DFT results

With DFT (PBE), we obtain for ordered Hf₀.₅Zr₀.₅O₂ (space group Pc) a theoretical density of 7.795 g/cm^3, a mean distance to the closest neighbouring atom of 2.087 Å, an a-axis length of 5.166 Å, a b of 5.217 Å, a cell parameter along the c axis of 5.351 Å and an angle between the a and c axes of the conventional cell of 99.66 degrees. Calculations on ordered Hf₀.₅Zr₀.₅Se₂ (space group P2₁/m) (-2% uniaxial strain along [100]) with DFT (PBEsol) yield a hole effective mass m_h* harmonically averaged over directions of 0.272 m₀.